Computed values

At the DFT (r2SCAN) level, C_O with added H near the a-SiO$_2$/a-InGaZnO$_4$ interface (1.7 Å into the amorphous InGaZnO4 from interface 1) (remark: one site in one model; includes a wider rearrangement of the stack; the passivant doesn't stay bonded at the defect; not checked against measurements) shows a dissociation energy for release of a free H atom, defect charge q = +3 in both initial and final states of 3.30 eV.
At the HISS level, In on Si's site with added H near the SiO$_2$/Si(001) interface, model 3 (3.4 Å into the Si from interface 1) (remark: one site in one model; the passivant doesn't stay bonded at the defect; its rebonding leaves an atom further out short of a bond; its depth differs with its charge; not checked against measurements) shows a dissociation energy for release of a free H atom, defect charge q = -1 in both initial and final states of 0.83 eV.
According to DFT (r2SCAN), an O dangling bond (backed by one Si) with added H near the interface of SiO2 on 3C-SiC(001) (3.6 Å into the amorphous SiO2 from interface 1) (remark: one site in one model; its depth differs with its charge; a lower structure may be missing; the same calculation in HSE06 missed its lab check) has a binding energy (positive if bound) relative to a free H atom (Fermi level at mid-gap of 3C-SiC) of 5.46 eV and a binding energy (positive if bound) relative to a free H atom (Fermi level at the CBM of 3C-SiC) of 4.60 eV.
According to HISS, V_Al–H complex near the a-Al$_2$O$_3$/a-InGaZnO$_4$ interface (1.8 Å into the amorphous Al2O3 from interface 1) (remark: one site in one model; not checked against measurements) has a dissociation energy for release of a free H atom, defect charge q = -1 in both initial and final states of 4.85 eV.
At the HISS level, the oxygen vacancy with an added hydrogen atom near the interface of orthorhombic HfO$_2$(100) deposited on amorphous SiO$_2$ (0.7 Å into the orthorhombic HfO2 from interface 1) (remark: one site in one model; the defect moves or rebonds away from this site; the passivant doesn't stay bonded at the defect; its depth differs with its charge; not checked against measurements) shows a dissociation energy for release of a free H atom, defect charge q = +2 in both initial and final states of -0.11 eV, a binding energy (positive if bound) relative to a free H atom (Fermi level at the VBM of orthorhombic HfO2) of 6.30 eV and a binding energy (positive if bound) relative to a free H atom (Fermi level at mid-gap of orthorhombic HfO2) of 2.84 eV.